Within DD-PBE0 on HSE06 geometries, Cl on O's site next to N on O's site in monoclinic ZrO2 (P21/c) (charge -1, spin 1/2, on the O site with 4 Zr at a mean 2.21 Å and the O site with 3 Zr at a mean 2.09 Å, about C1 symmetry, nucleus: Zr with 7 O at 2.06 to 2.28 Å, 3.11 Å from the atom with the most spin) (remark: not checked against measurements) is found to have a quadrupole interaction constant eQV_zz/h for zirconium-91 of -7.68 MHz.